germanium-I, nitrogen–vacancy pair, at the measured lattice, charge -2, spin 1/2, about Cs symmetry, nucleus: Ge with 4 Ge at 2.45 to 2.49 Å, 4.33 Å from the atom with the most spin, mean of 2 alike
functional: PBEsol on HSE06 geometries
remark: probably depends on the cell's size; sensitive to the k-mesh; the isotropic part lacks core polarization
⁷³Ge isotropic HF parameter a: -7.62 MHz
anisotropic ⁷³Ge hyperfine coupling constant b (A∥ = a + 2b): -1.75 MHz

gallium arsenide (F-43m, no. 216), ordered alloy with germanium at a site fraction x = 1/8 on the gallium sublattice, neutral Ga7GeAs8 cell of symmetry F-43m, in shear on (111) along [11-2], other stresses relaxed
functional: r2SCAN
ΔV/V<sub>0</sub> at shear strain γ = 42%: -6.3 %
ΔV/V<sub>0</sub> at shear strain γ = 45.5%: -7.3 %
ΔV/V<sub>0</sub> at shear strain γ = 49%: -8.4 %

reaction Pt(CH3)2(cod)(g) + 25/4 O2(g) → Pt(s) + 10 CO(g) + 13/2 H2(g) + 5/2 H2O(g), cod: 1,5-cyclooctadiene
functional: CCSD(T) with measured sublimation enthalpies
change in enthalpy on reaction, ΔH, at 298 K: -19.26 eV

amorphous In-Ga-O with In:Ga = 1:5, O atom (neighbours Ga at 1.88 Å (which has 5 O), Ga at 1.88 Å (4 O), Ga at 2.06 Å (5 O)), defect-free, quenched sample 5
functional: r2SCAN
remark: not checked against measurements; a learned potential made the glass
initial-state O 1s core-level binding energy shift relative to the O average in the defect-free film: -0.13 eV

monoclinic hafnia, indium substituting for hafnium adjacent to tantalum substituting for hafnium, charge +1, spin 1/2, about C1 symmetry, nucleus: O with 2 Hf at 2.14 to 2.23 Å and 1 In at 2.20 Å, with the most spin
functional: PBEsol on HSE06 geometries
isotropic hyperfine interaction with the oxygen-17 nucleus: -18.6 MHz
uniaxial hyperfine constant b of the oxygen-17 nucleus (A∥ = a + 2b): -71.5 MHz
¹⁷O C<sub>Q</sub>: -6.75 MHz
Voronoi spin population of the atom: 0.492 electrons

HfZrO4 (Pc), Al on Hf's site next to W on Hf's site, polar orthorhombic phase, Hf and Zr in alternate (001) planes, charge 0, spin 1/2, about C1 symmetry, nucleus: Hf with 7 O at 2.03 to 2.26 Å, 3.79 Å from the atom with the most spin
functional: PBEsol on HSE06 geometries
Voronoi spin population of the atom: 0.004 electrons

gas-phase reaction SiF<sub>4</sub> + CH<sub>3</sub>CH<sub>2</sub>OH → SiF<sub>3</sub>OCH<sub>2</sub>CH<sub>3</sub> + HF
functional: ωB97X-D3(BJ)
298 K reaction entropy at 1 bar: 1.4 J/(mol K)
zero-point vibrational energy contribution to the heat of reaction: -5.7 kJ mol⁻¹

NO* + * → N* + O* on Al-terminated NiAl(100), with * a surface site
functional: r2SCAN+rVV10//rev-vdW-DF2
remark: the same calculation in rev-vdW-DF2 missed its lab check
E<sub>TS</sub> − E<sub>IS</sub>, with the adsorbed reactant as initial state: 0.05 eV